Calculated properties

Formula	System	Functional	Remark	Result
amorphous Si₃N₄ with 4.3 NH₂ and 4.3 NH per 100 Å² of surface	HfCl4 adsorbed on a full inhibitor layer of phenol (bound by phenol → C6H5O* + H*; 1.7 per nm²), 10 Pa gas pressure, 1.16 nm² cell	transition-state theory on rev-vdW-DF2//r2SCAN+rVV10	not checked against measurements; one patch of a glass that a learned potential made; the slab has a lower form; with estimated vibrations	log10 of the equilibrium fractional coverage by the intact molecule at 250 °C, ignoring reactions 0.0
bare Cu(111)	reaction [C4H10O3Si]* + Ru(tmm)(CO)3 → [C4H10O3Si]Ru(tmm)(CO)2* + CO (Ru(tmm)(CO)3 = tricarbonyl(trimethylenemethane)ruthenium) at a full inhibitor layer of butyltrihydroxysilane (bound by Si(nBu)(OH)3 → SiC4H11O3* + ½ H2; 5.4 per nm²), less one molecule per cell,, 1.48 nm² cell	r2SCAN+rVV10	not checked against measurements; a lower path may exist; from a constrained structure, not a true saddle; the reference layer relaxed to a lower form	energy of the transition state with respect to the separated reactants 3.84 eV; E_a from the adsorbed state 4.26 eV